crystal, symmetry, theory, incompressibility [GPa]
NiOs₂Ir₂, "I4/mmm, #139", DFT (r2SCAN), 337
TiCoB, "Pnma, #62", DFT (r2SCAN), 242